Simulation summary

## Zr3CP (Cmcm)
r²SCAN results
bulk modulus: 165 GPa